Computed values

HISS predicts that an interstitial O2 molecule in amorphous InGaZnO4 (mean over sites beside voids) (remark: a learned potential made the glass; not checked against measurements; it may sooner change its charge at most sites; a lower hop is often missed; one hop doesn't show how mobile it is; the sites that gave a value needn't be typical) has a lowest single-hop barrier (charge 0, O2 moves to another place) of 1.97 eV. hybrid DFT (HSE06) predicts that a substitutional H on an O site in amorphous indium gallium oxide (In/Ga = 2/1) (mean over the 9 sites having 2 In and 1 Ga as neighbours) (remark: a learned potential made the glass; not checked against measurements; in r2SCAN it would probably ionise first at some sites) has a lowest single-hop barrier (charge +1, from H on metal to a hydroxyl) of 1.07 eV. HISS gives an interstitial H2 in amorphous InGaZnO_x (In:Ga:Zn = 5:1:3) (averaged over sites neighbouring voids) (remark: a learned potential made the glass; not checked against measurements) a lowest single-hop barrier (charge 0, H2 moves to another place) of 1.09 eV. DD-PBE0 gives an O vacancy in amorphous Ga-Sn oxide (Ga:Sn = 1:1) (mean over sites) (remark: a learned potential made the glass; not checked against measurements) a lowest single-hop barrier (charge +2, the vacancy moves) of 0.71 eV. DFT (r2SCAN) predicts that amorphous indium gallium zinc oxide (In:Ga:Zn = 2:1:3 in atomic ratio) with interstitial oxygen (averaged across sites) (remark: a learned potential made the glass; not checked against measurements; it may sooner change its charge at some sites; a lower hop is often missed; the sites that gave a value needn't be typical) has a lowest single-hop barrier (charge -2, the spare oxide ion moves on) of 0.95 eV.